LaRuIrAsP in C2221 / DFT-r2SCAN (remark: doubtful: the cell and its end members may not have kept one structure) / ΔH_mix relative to LaRuIrAs2 (I-4m2) and LaRuIrP2 (I-4m2) -3.260 meV atom⁻¹